First-principles data

When an In atom (bonded to 5 O at 2.11 to 2.20 Å) in amorphous phase of In-Ga-Zn-O with 2:1:2 cation stoichiometry (defect-free, quenched sample 5) is calculated with HSE06 on r2SCAN geometries (remark: such values missed their lab check, which had only other elements; a learned potential made the glass; the sign means little, as η is near 1), the indium-115 quadrupolar coupling C_Q is 204 MHz. When an In atom (bonded to 6 O; to 5 O without the defect; 4.00 Å from the defect) at an O vacancy holding two H (charge 0; as two H on metals; the missing O was bonded to 3 In and 1 Ga; nearest metals Ga at 1.8 Å, In at 2.3 Å, In at 2.4 Å, In at 2.5 Å and In at 3.6 Å) in amorphous In-Ga-Zn oxide (In:Ga:Zn = 10:1:1) is calculated with HSE06 on r2SCAN geometries (remark: such values missed their lab check, which had only other elements; a learned potential made the glass; includes a lasting rearrangement of the glass), the indium-115 quadrupolar coupling C_Q is 119 MHz.